Simulation summary

crystal & symmetry & case & method & remark & result \\
\hline
titanium incorporated at one Si lattice site 2.5 Å beneath the Si-terminated (112) surface of MoSi2 (tetragonal) & - & - & r2SCAN+rVV10 on rescaled rev-vdW-DF2 geometries & the same calculation in rev-vdW-DF2 missed its lab check on pure metals & energy to replace one silicon atom with titanium using the elemental solids as reservoirs 0.18 eV; energy of the impurity at this site relative to the same kind of site 4.4 Å deep (negative means more stable here) -0.40 eV \\
interstitially incorporated Ru in amorphous Ga2O3 & - & charge +1, Fermi level at mid-gap, mean over cells' lowest sites & DFT (r2SCAN) & not checked against measurements; a learned potential made the glass; an electronic state is unsure & E_sol vs. bulk Ru 1.32 eV; solution energy relative to a free Ru atom -4.95 eV \\
single Au adatom on a free-standing pristine 1T-ZrS2 monolayer & - & - & HSE06+rVV10 on r2SCAN+rVV10 geometries & not checked against measurements & barrier to cross the sheet from its landing position 2.08 eV \\
SiOCH, modeled as methylated amorphous SiO2 with 2.8 Si-CH3 and 1.4 OH per nm² & - & reaction O-H* + HfCp(OMe)3 → O-Hf(OMe)3* + CpH (HfCp(OMe)3 = (cyclopentadienyl)trimethoxohafnium), 1.45 nm² cell, gas at 10 Pa & transition-state theory on rev-vdW-DF2//r2SCAN+rVV10 & this method missed its lab check on sticking probabilities; one patch of a glass that a learned potential made; the slab may have a lower form; with estimated vibrations & log10 of the first-order rate constant for reaction of the adsorbed species, in s⁻¹, at 250 °C 5.8 \\
P42/mnm SnO2 containing 8.6×10²⁰ Ta atoms/cm³ in place of 3.12% of the Sn atoms & - & periodic array of neutral dopants, at the undoped r2SCAN lattice, no spin-orbit coupling & DFT (r2SCAN) & the same calculation in HSE06 missed its lab check & calculated band gap change of the undoped host at the same electron concentration in a jellium background -0.005 eV; optical bandgap increase of the undoped host with as many excess electrons in a homogeneous neutralizing background 1.276 eV; Drude effective mass of the pure host with as many conduction electrons on a homogeneous positive background 0.376 m0; bare plasma energy of the jellium-doped host at the same electron density 1.78 eV \\
conversion of adsorbed CHCHCHCHCHO and adsorbed oxygen into adsorbed CHCCHCHCHO and adsorbed OH on Mo(110) & - & - & r2SCAN+rVV10//rev-vdW-DF2 & the same calculation in rev-vdW-DF2 missed its lab check & transition-state energy relative to the separately adsorbed reactants 1.65 eV \\
gaseous Ta(iPr)F4 & - & name: tetrafluoro(isopropyl)tantalum & ωB97M-V//ωB97X-D3(BJ) & - & energy of the optimised cation relative to the vertically ionised molecule -1.41 eV; anion energy change on optimisation from the neutral molecule's geometry -0.59 eV \\
BN & F-43m & vacancy of B next to a vacancy of N, charge -1, spin 1/2, about Cs symmetry, nucleus: N with 3 B at 1.47 to 1.49 Å, 2.74 Å from the atom with the most spin, mean of 2 alike & DD-PBE0 on HSE06 geometries & - & isotropic hyperfine parameter A_iso of ¹⁴N 12.6 MHz; b(¹⁴N) in A∥ = a + 2b 5.46 MHz; CQ(¹⁴N) -2.33 MHz; Voronoi atomic spin population ρ 0.097 electrons \\
(-111)-oriented twin boundary within monoclinic ZrO2 & - & - & DFT (PBEsol) & from thin grains and few k-points, so it can be tenths of an eV off; the two grains' band edges are offset, which narrows the gap; may depend on the cell's size & highest occupied level minus bulk valence band maximum -0.01 eV; lowest unoccupied level relative to the bulk conduction band minimum 0.16 eV \\
interstitial H near the a-Al2O3/a-In3GaZn2O8 interface & - & 6.8 Å into the amorphous In3GaZn2O8 from interface 2, bonded to 1 O at charge +1, bonded to 1 In + 1 Zn at charge -1 & TASK & one site in one model; shallow levels aren't counted & charge state stable throughout the band gap of amorphous In3GaZn2O8 1 e \\
wurtzite AlN doped with 8.33% Dy on the cation sites & - & stress-free, one quasi-random Al44Dy4N48 cell & DFT (LDA) & - & longitudinal acoustic velocity along c (open circuit) 9.34 km s⁻¹ \\
gas-phase reaction RuOF2 → RuF2 + O & - & - & rev-vdW-DF2//PBE0-D3(BJ) & not checked against measurements; a ground state's spin is unsure; spin-orbit coupling is treated only roughly & ΔrH(298 K) 536.9 kJ mol⁻¹ \\
4H-SiC & P63mc & Ru migration by the interstitial mechanism, path: the lowest for long-range travel within one plane, charge +2 & DFT (r2SCAN) & not checked against measurements & E_mig 3.31 eV \\
bare Ru(0001) surface & - & reaction HfCp(NMe2)3 → Hf(C5H5)(NMe2)2* + NMe2* (HfCp(NMe2)3 = (cyclopentadienyl)tris(dimethylamido)hafnium), 1.01 nm² cell & RPBE//r2SCAN+rVV10 & r2SCAN+rVV10 missed its lab check on barriers; crowded by its periodic images & activation barrier relative to the adsorbed state 0.96 eV; saddle-point energy relative to the isolated reactants 1.98 eV \\
one fluorine atom introduced into the amorphous Ru50Ta50 structure & - & mean over cells & r2SCAN on a learned potential's geometries & a learned potential made the glass; too high, as those sites weren't relaxed in DFT & median energy of its other sites above the most stable 1.75 eV \\
SiCl(ads) + H(ads) → HCl(ads) + Si(ads) on Si-terminated NiSi2(111) & - & - & RPBE//rev-vdW-DF2 & - & transition-state energy relative to the separately adsorbed reactants 1.28 eV \\